First-principles data

Task: estimate the SCAN+rVV10 result for Cs2GeH6Si (Pm).
Answer: hole mass (harmonic mean over directions) 1.142 m_e

Q: What does hybrid DFT (HSE06) give for CdF6RbSc (P312)?
A: The lowest optical phonon at the zone centre (negative if imaginary) is 71.76 cm⁻¹.

Task: estimate the DFT (r2SCAN) result for Ge2Nb2YZr (P4mm).
Answer: density 7.106 g/cm³, mean distance to the nearest neighbour 2.814 Å, lattice constant a 3.937 Å, lattice constant c 7.706 Å and mean distance from the Zr site to its 13 nearest neighbours 3.231 Å

Task: estimate the DFT-PBEsol result for Ge2Si2Sn (Cm) (0.5 GPa) (remark: without LO-TO splitting).
Answer: top optical phonon 398 cm-1